Calculations on the (100) surface of Sc6Ni16Si7 [Fm-3m] with r²SCAN yield a specific surface energy of 2.14 J/m2.
Calculations on a Tl$_3$AsSe$_3$(11$\bar{2}$3) slab [R3m] with r2SCAN+rVV10 yield a specific surface energy of 0.30 J/m2.
With r2SCAN+rVV10, we obtain for a BiOS(210) slab [Cmce] a specific surface energy of 0.55 J/m2.
With GGA-PBEsol, we obtain for a SrGeTeO$_6$(10$\bar{1}$1) slab [P312] (remark: may be polar) a specific surface energy of 0.97 J/m2.